Computed values

crystal & system & method & remark & work function change upon coating [eV] \\
\hline
pristine Ag(111) & ordered monolayer of the sulfonic acid C8H18O3S (R-SO3H → RSO3* + ½ H2, R = octyl), 3.47 molecules per nm², 1 per cell & optB88-vdW on rev-vdW-DF2 geometries & this kind of calculation missed its lab check; such changes were mostly too negative; noisy by about 0.05 eV & -0.85 \\